Computed values

W3O7F in Cmmm
functional: r²SCAN+U
net magnetization: 0.0 μB per atom

MgSe4SnTl2 in I-42m
functional: HSE
calculated minimum direct band gap: 1.07 eV
calculated electronic band gap E_g with SOC included: 0.87 eV
calculated direct gap E_g,dir with spin-orbit coupling included: 0.87 eV

Mg4NiSr in Pmma
functional: r²SCAN
imaginary part of the interband dielectric function at 3 eV: 5.9
imaginary part of the interband dielectric function at 5 eV: 2.0

AlNi4Zn3 in P4/mmm
functional: r²SCAN
formation energy from the elements: -0.4 eV atom⁻¹

AtMnO2Sb in P21/m
functional: r²SCAN+rVV10
in-plane electron mass: 1.4 m_0
electron effective mass for density of states calculations: 1.3 m_0
effective DOS N_c (T = 300 K): 3.6e+19 cm^-3
gap to the next-higher conduction band in the same spin channel: 0.17 eV
effective mass of holes: 0.77 m_0
in-plane hole effective mass: 0.51 m_0

La3PSe2 in Immm
functional: r²SCAN+rVV10
formation energy from the elements: -2.2 eV atom⁻¹

BSbTa2 in P63/mmc
functional: r²SCAN
imaginary part of the interband dielectric function at 0.5 eV: 48
imaginary part of the interband dielectric function at 0.75 eV: 38
imaginary part of the interband dielectric function at 1 eV: 33
imaginary part of the interband dielectric function at 1.25 eV: 33
imaginary part of the interband dielectric function at 1.5 eV: 31
imaginary part of the interband dielectric function at 2 eV: 18

BLaO3 in Ama2
functional: r²SCAN
magnitude of C_Q(B): 2.62 MHz
highest nuclear quadrupole resonance frequency of boron: 1.31 MHz

CoH5Mg2 in I4mm
functional: r²SCAN
calculated VBM–CBM gap: 0.2 eV
expt.: CoH5Mg2 (P4/nmm): band gap 2.0 eV (empty Mg p-states to valence band edge, X-ray absorption and emission)

BF5Sn in Cc
functional: r²SCAN+rVV10
average Bader volume of Sn: 23.4 Å^3
average Bader volume of B: 1.0 Å^3
average Bader volume of F: 14.6 Å^3

Cs2OS2Si in P-1
functional: r²SCAN+rVV10 shifted to the HSE06 gap
absorption threshold for vertical transitions at α = 1 μm⁻¹: 4.81 eV
calculated E_onset − E_g: 0.33 eV
absorption threshold for vertical transitions at α = 10 μm⁻¹: 5.13 eV
direct-transition absorption coefficient α(589 nm): 0.00 per μm
photovoltaic efficiency limit of a 0.5 μm film from direct optical transitions: 0.0 %

Cl3Mn in C2/c
functional: r²SCAN+U+rVV10
in-plane electron mass: 7.8 m_0
electron effective mass for density of states calculations: 15 m_0
effective DOS N_c (T = 300 K): 1.5e+21 cm^-3
gap to the next-higher conduction band in the same spin channel: 0.03 eV
effective mass of holes: 13 m_0
in-plane hole effective mass: 14 m_0

BaZnCrF7 in P21/c
functional: r²SCAN+U
on-site magnetic moment m_Cr: 2.38 μ_B

Al2Pd3PtY2 in P3m1
functional: r²SCAN
per-atom electron population of the occupied Y(4d) states: 1.9
yttrium 4d band centre (filled states only, Fermi level at zero): -2.65 eV
per-atom electron population of the occupied Pd(4d) states: 9.3
palladium 4d band centre (filled states only, Fermi level at zero): -3.50 eV
per-atom electron population of the occupied Pt(5d) states: 9.0
platinum 5d band centre (filled states only, Fermi level at zero): -3.69 eV

Ni3Sn4 in C2/m
functional: r²SCAN
average Bader volume of Ni: 13.7 Å^3
average Bader volume of Sn: 20.7 Å^3

Au2EuP2Sr in P-3m1
functional: r²SCAN
on-site magnetic moment m_Eu: 6.84 μ_B

MnS8Ta3 in P63mc
functional: r²SCAN
magnetic polarization J: 0.21 T
spin polarization ratio at the Fermi level: -1 %

Ag2F8Sn in C2/m
functional: r²SCAN
per-atom electron population of the occupied Ag(4d) states: 9.3
DOS-weighted average of E − E_VBM over occupied Ag 4d states: -2.22 eV
per-atom electron population of the occupied Sn(5s) states: 0.5
DOS-weighted average of E − E_VBM over occupied Sn 5s states: -7.31 eV
per-atom electron population of the occupied Sn(5p) states: 0.6
DOS-weighted average of E − E_VBM over occupied Sn 5p states: -4.77 eV

Ga3InPt2Sc2 in Cm
functional: r²SCAN
⟨q_Bader⟩(Sc): 1.61 e
⟨q_Bader⟩(Pt): -1.74 e
⟨q_Bader⟩(In): 0.08 e
⟨q_Bader⟩(Ga): 0.06 e

B8La2Ru7 in P42/m
functional: r²SCAN
zz component of the La electric-field-gradient tensor in its principal axis system: 20.7 ×10²¹ V/m²
lanthanum electric field gradient (EFG) asymmetry parameter: 0.25
magnitude of C_Q(La): 103 MHz
highest nuclear quadrupole resonance frequency of lanthanum: 22.0 MHz

CrTa5W4 in P4/mmm
functional: r²SCAN
modulus of the Cr atomic spin moment with SO coupling: 1.06 μ_B
total spin moment (SOC included): 0.76 μB per formula unit

AuBa2Bi4Pd3 in P-4m2
functional: r²SCAN+rVV10
per-atom electron population of the occupied Bi(6s) states: 1.8
bismuth 6s band centre (filled states only, Fermi level at zero): -11.09 eV
per-atom electron population of the occupied Bi(6p) states: 3.7
bismuth 6p band centre (filled states only, Fermi level at zero): -2.89 eV

Nb2Ni2Sn in Cmmm
functional: r²SCAN
shear modulus: 70.2 GPa
elastic modulus: 185 GPa
Poisson ratio: 0.32
volumetric mass density: 9.06 g cm⁻³
bulk modulus B: 170 GPa
elastic anisotropy (universal index): 0.32

NiPdSb in P4/nmm
functional: r²SCAN
400–700 nm absorption cross section per volume of a sphere in water in the small-particle limit: 21 μm²/μm³
700–1350 nm absorption cross section per volume of a sphere in water in the small-particle limit: 5.5 μm²/μm³